corundum-type gallium oxide, Cl at the O position (Cl_{O}) by DD-RSH-CAM => d_min(Cl–Ga), q = +1 2.22 Å, Cl displacement from the ideal lattice site, charge state +1 0.16 Å
zinc-blende GaAs (F-43m), interstitial Cl by r2SCAN meta-GGA => d_min(Cl–Ga), q = +1 2.25 Å, d_min(Cl–Ga), q = -1 2.45 Å